Simulation summary

Calculations on MnNi12Zn3 (P4/mmm) with r2SCAN meta-GGA yield a states at the Fermi level of 0.68 per eV per atom.